Calculated properties

Hg5SSe4 in I-4
functional: PET-OMat-S (machine-learned potential)
Hill shear modulus: 14.78 GPa
Young's modulus E in the Hill approximation: 39.74 GPa
elastic modulus C11: 58.41 GPa
elastic modulus C12: 31.95 GPa
elastic modulus C13: 37.03 GPa
elastic modulus C33: 53.02 GPa

Ti6InBi in Pm-3
functional: PET-OMAD-S (machine-learned potential)
Hill shear modulus: 28.67 GPa
Young's modulus E in the Hill approximation: 78.96 GPa
elastic modulus C11: 183.6 GPa
elastic modulus C12: 68.58 GPa
elastic modulus C44: 17.27 GPa
Poisson's ratio from the Hill-averaged bulk and shear moduli: 0.377

magnesium gallium selenide in I-4, no. 82
functional: SevenNet-0 (machine-learned potential)
Hill shear modulus: 17.43 GPa
Young's modulus E in the Hill approximation: 44.53 GPa
elastic modulus C11: 46.06 GPa
elastic modulus C12: 24.01 GPa
elastic modulus C13: 27.24 GPa
elastic modulus C33: 51.70 GPa

VNb3Si2C2 in P3m1, no. 156
functional: SevenNet-0 (machine-learned potential)
Hill shear modulus: 56.68 GPa
Young's modulus E in the Hill approximation: 154.6 GPa
elastic modulus C11: 252.1 GPa
elastic modulus C12: 152.9 GPa
elastic modulus C13: 165.9 GPa
elastic modulus C33: 223.3 GPa

ScLuGe2 in Amm2, no. 38
functional: MACE-MPA-0 (machine-learned potential)
Hill shear modulus: 59.11 GPa
Young's modulus E in the Hill approximation: 144.1 GPa
Poisson's ratio from the Hill-averaged bulk and shear moduli: 0.218
polycrystalline longitudinal sound velocity: 4.709 km/s
transverse acoustic velocity vT in polycrystalline form: 2.826 km/s
Debye temperature from elastic constants: 340.2 K

SnAg2MgSSe3 in Cm, no. 8
functional: MACE-MPA-0 (machine-learned potential)
Hill shear modulus: 11.40 GPa
Young's modulus E in the Hill approximation: 31.33 GPa
Poisson's ratio from the Hill-averaged bulk and shear moduli: 0.375
polycrystalline longitudinal sound velocity: 3.455 km/s
transverse acoustic velocity vT in polycrystalline form: 1.547 km/s
Debye temperature from elastic constants: 172.4 K

PtRu7 in Fmm2, no. 42
functional: MACE-MPA-0 (machine-learned potential)
Hill shear modulus: 194.0 GPa
Young's modulus E in the Hill approximation: 490.3 GPa
Poisson's ratio from the Hill-averaged bulk and shear moduli: 0.264
polycrystalline longitudinal sound velocity: 6.716 km/s
transverse acoustic velocity vT in polycrystalline form: 3.805 km/s
Debye temperature from elastic constants: 522.9 K

MgZn5S3Te3 in P3m1
functional: PBEsol
Hill shear modulus: 23.34 GPa
Young's modulus E in the Hill approximation: 61.48 GPa
elastic modulus C11: 87.76 GPa
elastic modulus C12: 40.14 GPa
elastic modulus C13: 33.82 GPa
elastic modulus C33: 114.8 GPa

AuNi7 in Fm-3m, no. 225
functional: MACE-MPA-0 (machine-learned potential)
Hill shear modulus: 84.37 GPa
Young's modulus E in the Hill approximation: 220.7 GPa
elastic modulus C11: 257.2 GPa
elastic modulus C12: 158.2 GPa
elastic modulus C44: 120.6 GPa
Poisson's ratio from the Hill-averaged bulk and shear moduli: 0.308

tungsten triselenide in Im-3, no. 204
functional: PBEsol
Hill shear modulus: 61.27 GPa
Young's modulus E in the Hill approximation: 149.8 GPa
elastic modulus C11: 187.9 GPa
elastic modulus C12: 40.89 GPa
elastic modulus C44: 54.24 GPa
Poisson's ratio from the Hill-averaged bulk and shear moduli: 0.222

SrMg3Ge2 in Pn-3m
functional: r2SCAN
Hill shear modulus: 17.18 GPa
Young's modulus E in the Hill approximation: 45.53 GPa
largest normal-mode wavenumber at the simulation cell's Brillouin-zone center: 263.6 cm⁻¹
ΔH_mix relative to Mg2Ge (Fm-3m) and Sr2Ge (Fm-3m): 187.7 meV per atom
Poisson's ratio from the Hill-averaged bulk and shear moduli: 0.325
polycrystalline longitudinal sound velocity: 4.528 km/s

RhTa in Cmcm, no. 63
functional: PET-MAD-S 1.6 (machine-learned potential)
Hill shear modulus: 55.10 GPa
Young's modulus E in the Hill approximation: 152.9 GPa
energy difference ΔE with respect to the P4/mmm phase: -40.12 meV per atom
Poisson's ratio from the Hill-averaged bulk and shear moduli: 0.387
polycrystalline longitudinal sound velocity: 4.498 km/s
transverse acoustic velocity vT in polycrystalline form: 1.930 km/s

InYSe2 in R3m, no. 160
functional: PET-OMat-S (machine-learned potential)
Hill shear modulus: 18.12 GPa
Young's modulus E in the Hill approximation: 46.53 GPa
elastic modulus C11: 61.21 GPa
elastic modulus C12: 20.36 GPa
elastic modulus C13: 22.64 GPa
elastic modulus C33: 70.76 GPa

InGaAl2Sb4 in P-4m2
functional: LDA
Hill shear modulus: 29.80 GPa
Young's modulus E in the Hill approximation: 75.48 GPa
elastic modulus C11: 99.36 GPa
elastic modulus C12: 22.62 GPa
elastic modulus C13: 39.95 GPa

Nb2Ti2N3 in C2/m, no. 12
functional: MACE-MPA-0 (machine-learned potential)
Hill shear modulus: 116.2 GPa
Young's modulus E in the Hill approximation: 300.9 GPa
Poisson's ratio from the Hill-averaged bulk and shear moduli: 0.295
polycrystalline longitudinal sound velocity: 7.681 km/s
transverse acoustic velocity vT in polycrystalline form: 4.141 km/s
Debye temperature from elastic constants: 612.7 K

V2MoS4Se2 in P-3m1, no. 164
functional: r2SCAN+rVV10
remark: doubtful
Hill shear modulus: 27.28 GPa
Young's modulus E in the Hill approximation: 67.46 GPa
elastic modulus C11: 130.7 GPa
elastic modulus C12: 34.58 GPa
elastic modulus C13: 18.72 GPa
elastic modulus C33: 41.80 GPa

Co3MnTb2Si4 in C222, no. 21
functional: PET-OMat-S (machine-learned potential)
Hill shear modulus: 82.78 GPa
Young's modulus E in the Hill approximation: 207.6 GPa
largest normal-mode wavenumber at the simulation cell's Brillouin-zone center: 412.4 cm⁻¹
ΔH_mix relative to TbMn2Si2 (I4/mmm) and TbCo2Si2 (I4/mmm): 14.32 meV per atom
Poisson's ratio from the Hill-averaged bulk and shear moduli: 0.254
polycrystalline longitudinal sound velocity: 5.841 km/s

AlCdAsSe in R3m, no. 160
functional: r2SCAN
Hill shear modulus: 28.40 GPa
Young's modulus E in the Hill approximation: 74.11 GPa
elastic modulus C11: 103.9 GPa
elastic modulus C12: 40.84 GPa
elastic modulus C13: 38.76 GPa

CdAu2SiTe4 in I-42m, no. 121
functional: PET-OMAD-S (machine-learned potential)
Hill shear modulus: 15.96 GPa
Young's modulus E in the Hill approximation: 43.62 GPa
elastic modulus C11: 68.62 GPa
elastic modulus C12: 49.40 GPa
elastic modulus C13: 47.72 GPa
elastic modulus C33: 65.30 GPa

Ti4Hf2CN5 in P3m1, no. 156
functional: PET-MAD-S 1.6 (machine-learned potential)
Hill shear modulus: 157.4 GPa
Young's modulus E in the Hill approximation: 388.3 GPa
elastic modulus C11: 441.0 GPa
elastic modulus C12: 133.7 GPa
elastic modulus C13: 156.3 GPa
elastic modulus C33: 410.1 GPa

AlGa3P2Sb2 in P3m1, no. 156
functional: PET-OMat-S (machine-learned potential)
Hill shear modulus: 30.06 GPa
Young's modulus E in the Hill approximation: 76.44 GPa
elastic modulus C11: 97.01 GPa
elastic modulus C12: 37.39 GPa
elastic modulus C13: 27.41 GPa
elastic modulus C33: 123.9 GPa

ScSbSe in I4/mmm
functional: PBEsol
Hill shear modulus: 37.08 GPa
Young's modulus E in the Hill approximation: 95.86 GPa
elastic modulus C11: 136.6 GPa
elastic modulus C12: 84.24 GPa
elastic modulus C13: 25.97 GPa
elastic modulus C33: 151.8 GPa

AlGa7N4P4 in P3m1, no. 156
functional: PET-OMat-S (machine-learned potential)
Hill shear modulus: 57.99 GPa
Young's modulus E in the Hill approximation: 146.0 GPa
elastic modulus C11: 173.5 GPa
elastic modulus C12: 54.26 GPa
elastic modulus C13: 58.88 GPa
elastic modulus C33: 222.0 GPa

AgRhMg6 in I4/mmm, no. 139
functional: PET-OMat-S (machine-learned potential)
Hill shear modulus: 26.05 GPa
Young's modulus E in the Hill approximation: 66.84 GPa
elastic modulus C11: 98.90 GPa
elastic modulus C12: 19.87 GPa
elastic modulus C13: 44.21 GPa
elastic modulus C33: 54.79 GPa